Simulation summary

H26K28O (space group R3m, no. 160), neutral K vacancy (VK), K-rich growth conditions by r2SCAN+rVV10 -> defect formation energy 0.17 eV
Ni2PtTi (space group P4/mmm, no. 123), neutral Ni vacancy (VNi), Ni-rich growth conditions by r2SCAN -> defect formation energy 1.82 eV
Ba2NbNiO6 (space group P63mc, no. 186), neutral O vacancy (VO), O-rich growth conditions by r2SCAN+U -> defect formation energy 0.98 eV
As2H7Si2 (space group P-1, no. 2), neutral Si vacancy (VSi), Si-rich growth conditions by r2SCAN -> defect formation energy 0.12 eV
B4CKN3 (space group P63/mmc, no. 194), neutral N vacancy (VN), N-rich growth conditions by r2SCAN -> defect formation energy 7.35 eV
Ga2Li2O16TeW3 (space group P2, no. 3), neutral O vacancy (VO), O-rich growth conditions by r2SCAN -> defect formation energy 1.99 eV
Li18Cd11Sn9SbHS39 (space group P1), neutral Cd vacancy, Cd-rich by r2SCAN -> defect formation energy 0.39 eV
As4B5O20Sb (space group I-4, no. 82), neutral O vacancy (VO), O-rich growth conditions by r2SCAN -> defect formation energy 2.06 eV